r²SCAN gives a neutral magnesium vacancy in MgNbGa2 in #123 (32-site supercell) a near-Fermi-level density of states (DOS, window half-width ≈ 0.4 eV) of 0.437 states/eV per atom.
r2SCAN+SOC gives AuCuSn2 in #2 a near-Fermi-level density of states (DOS, window half-width ≈ 0.4 eV) of 0.343 states/eV per atom.
optPBE-vdW gives A15 Mo3Ge a near-Fermi-level density of states (DOS, window half-width ≈ 0.4 eV) of 0.532 states/eV per atom.
HSEsol predicts that the (100) surface plane of Rb2PdP2 in #63 (13.0 Å slab) has an ionization potential of 2.74 eV.
GGA-PBEsol predicts that Zr3Fe4In in #12 has a volume of 15.0 Å^3/atom.
GGA-PBEsol gives the (100) surface plane of Cr3NAs in #140 (10.5 Å slab) (remark: doubtful: the cells may be in different spin or electronic states, so their differences needn't come from the stated change) a surface energy σ of 1.98 J/m2.
GGA-PBEsol gives Zr2MnCu in #123 an incompressibility of 145 GPa.
MACE-MPA-0 (machine-learned potential) predicts that a neutral Nb vacancy (site 7 of 7) in Nb13Rh3 in Amm2 (32-atom cell, Nb-rich) has a defect formation energy of 2.75 eV.
PET-OMat-S (machine-learned potential) predicts that Rh substituting for Ir in Zr5Ir3 in P63/mcm (1 in 12) has a substitution energy E_sub of 0.36 eV.
r2SCAN+SOC gives nitrogen at the boron position in Mg2Sc2Ir4B in #139 (on 1 of 4 sublattice sites) (remark: doubtful: it includes the strain energy of another functional's geometry) a substitution energy E_sub of 1.74 eV.
GGA-PBEsol predicts that the (110) surface plane of Rb2PdF3Br in #38 (5.4 Å slab) (remark: doubtful: the cells may differ in a second way, such as a distortion that only some of them made, so their differences needn't come from the stated change) has an ionization potential of 4.84 eV.
r²SCAN gives Zn3CoTe4O12 in P-1 an incompressibility of 88 GPa.
HSE gives the (11-20) surface of SrCaNF in R3m (5.4 Å film) a computed direct gap E_g,dir of 1.094 eV.
DFT-LDA predicts that the (11-20) surface of Ga3Al2P2Sb3 in R3m (6.2 Å film) has an electron affinity χ of 4.94 eV.
r²SCAN gives ordered Ba0.5Sr0.5InI3 in #146 an incompressibility of 13 GPa.
BEEF-vdW predicts that PtAu in R-3m has a near-Fermi-level density of states (DOS, window half-width ≈ 0.4 eV) of 0.696 states/eV per atom.